[r2SCAN] KAgY2Se4 (space group Imma, no. 74): computed smallest direct gap = 2.18 eV
[HSE06] MoNCl3 (space group P-1, no. 2): computed smallest direct gap = 2.71 eV
[PBE] KLa2VO5 (space group I4/mcm, no. 140): computed smallest direct gap = 0.26 eV
[HSE06] HgH2 (space group Cmc21): computed smallest direct gap = 4.27 eV
[r2SCAN] Ba3Sb4O13 (space group R3m, no. 160): computed smallest direct gap = 0.60 eV
[r²SCAN+U+rVV10] Rb2NbVCl6 (space group P-3m1, no. 164): computed smallest direct gap = 1.97 eV
[r²SCAN+rVV10] CoICl (space group Pna21): computed smallest direct gap = 1.62 eV
[HSE06] LuBS3 (space group Pna21, no. 33): computed smallest direct gap = 3.32 eV
[HSE06] Cs2SbCl6 (space group P4/mmm, no. 123): computed smallest direct gap = 0.47 eV
[r²SCAN+U+rVV10] MgCrSi2O6 (space group C2/c, no. 15): computed smallest direct gap = 1.99 eV
[HSE06] Na2TiN2 (space group I-42d, no. 122): computed smallest direct gap = 3.16 eV, volumetric mass density = 2.93 g/cm3
[HSE06] Cs2Pt (space group P63/mmc): computed smallest direct gap = 2.60 eV
[HSE06] BaFeO2(OH) (space group Ima2, no. 46): computed smallest direct gap = 3.56 eV
[PBE0] rock-salt CsF: computed smallest direct gap = 8.29 eV, volumetric mass density = 4.52 g/cm3 [experiment: density = 4.64 g/cm³ (single crystal)]
[r²SCAN+U] Rb2Os2Mo6O27 (space group R-3, no. 148): computed smallest direct gap = 2.50 eV
[HSE06] Li2Po (space group Fm-3m): computed smallest direct gap = 2.69 eV